Simulation summary

Calculations on Ti4CuGa5(101) [P4/m, #83] (13.1 Å film) with r2SCAN yield a nearest-neighbor distance averaged over all atoms of 2.660 Å, a separation of the film's two opposite outermost atomic planes of 12.32 Å and a minimum nearest-neighbour distance of 2.554 Å.
Calculations on a sheet of MoReS3Se [Cm] (3 layers) with HSE06+D3(BJ) yield a DOS near E_F (about ±0.2 eV) of 0.349 states/eV per atom.
Calculations on Co2Pt2NiAl(110) [P4mm, #99] (7.6 Å film) with PBEsol yield a net spin moment of 0.62 μ_B/atom.
With r2SCAN, we obtain for neutral interstitial oxygen in Pt2BiSb [P-6m2, #187] (32-atom cell, from the pure elements) an E_f of -0.12 eV.